DFT results

a regular As-As bond near the interface of Al2O3 on As-terminated In0.5Ga0.5As(001), 1.2 Å into the In0.5Ga0.5As from interface 1, the upper As-terminated (001) face of In0.5Ga0.5As against Al2O3, total charge 0, reaction: among the atoms of As-As + H2O, a step that breaks As-Al and O-H and forms As-H | HISS (remark: one path at one site in one model; a more direct path may be much lower; not checked against measurements) | energy at the top of the minimum-energy path relative to the unreacted neutral site and isolated H₂O 0.34 eV